Task: estimate the DFT-PBEsol result for Al3 Ta1 Ti2 (P-3m1, #164).
Answer: elastic constant C33 293.0 GPa, elastic constant C44 46.37 GPa, Drude plasma energy (mean over directions) 3.482 eV, Drude plasma energy (in the basal plane) 3.280 eV, Drude plasma energy (along c) 3.853 eV and resistivity times mean free path, ρλ (mean over directions) 16.05 10⁻¹⁶ Ω m²

Q: What does optB88-vdW give for Rh2 Ru7 (P-31m, #162)?
A: The density of states within about 0.2 eV of the Fermi level is 1.074 states/eV per atom.